Computed values

| Compound | Space group | Theory | net magnetization [μB per atom] |
|---|---|---|---|
| orthorhombic LiPdH | Pmmm | r²SCAN | 0.00 |